DFT results

AgWO3 [Pm-3m] was studied in PBE, where its lowest zone-centre optic mode frequency (negative when imaginary) equals 89.05 cm^-1.

Cd2NbO6Y [Cc, No. 9] (on the lattice of Mg2YNbO6) was studied in r2SCAN, where its mean nearest-neighbour distance equals 2.022 Å and its average distance from the Cd site to its first coordination shell equals 2.210 Å.